Computed values

At the SevenNet-0 (machine-learned potential) level, BaRh2Mg3 (space group P6/mmm) (remark: doubtful: it relaxed to a cell whose proportions differ from the given one's by over 8%) shows a volume of 22.4 Å³ per atom.
According to rVV10, monoclinic Al₂Se₂S (space group No. 8) has a formation energy of -0.93 eV per atom.
According to DFT-r2SCAN, Zr6Zn2AlIn3 (space group I4mm) has a formation energy of -0.39 eV per atom.
According to DFT (LDA), NbRh2Al (space group Fm-3m) has a formation energy of -0.63 eV per atom.
According to DFT-HSE06, monoclinic Ag₂TiS₃ (space group No. 9) has a formation energy of -0.77 eV per atom.
According to DFT-PBEsol, trigonal CuRh₂ (space group No. 164) has a resistivity from phonons at 300 K (in the basal plane) of 6.254 μΩ cm, a resistivity from phonons at 300 K (along c) of 6.327 μΩ cm, an electron-phonon coupling constant λ of 0.254 and an electrons' mean free path at 300 K of 9.653 nm.
According to DFT-PBEsol, rhombohedral Al₃B₂P₃As₂ (space group No. 160) has a hole mass (harmonic mean over directions) of 0.341 m_e, a shear modulus (Hill average) of 55.71 GPa, a Young's modulus (Hill average) of 140.0 GPa, an elastic constant C11 of 168.0 GPa and an elastic constant C12 of 50.16 GPa.
At the BEEF-vdW level, cubic MgYZnGa (space group No. 216) (fixed MgYAuGa cell) (remark: without LO-TO splitting) shows a highest zone-center phonon frequency of 202 cm⁻¹.